DFT results

MgZn2CdSSeTe2 (P1)
functional: vdW-DF2
remark: doubtful: it includes the strain energy of another functional's geometry
enthalpy of mixing ΔH_mix from the P-4 end members Zn2Cd2SSeTe2 and Mg2Zn2SSeTe2: -0.150 meV per atom